| formula | symmetry | theory | lowest zone-center optical phonon frequency (negative if imaginary) [cm⁻¹] |
|---|---|---|---|
| corundum-type V2O3 | R-3c | SevenNet-0 (machine-learned potential) | 116.5 |